amorphous-phase GeSe2, reaction Ge-Se + H2 → Ge-H + H-Se of one molecule with one Ge-Se bond, at one 2.37 Å bond picked as typical, with the attacked Ge bonded to 4 Se, and the leaving Se to 2 Ge at an angle of 98° to the bond, in the product | r2SCAN+rVV10 (remark: a learned potential made the glass) | Bader charge of the attacked Ge 1.06 e | Bader charge of the leaving Se -0.14 e | Bader charge of the molecule's attacking H -0.26 e | Bader charge of the transferred H -0.06 e